Simulation summary

cyclo-C(CC)CHCHC(CH)CHCH adsorption structure on Ru(0001) by rev-vdW-DF2 => d_min(C–Ru), adsorbate C to surface Ru 1.99 angstrom, longest C-C bond length in the adsorbate 1.48 angstrom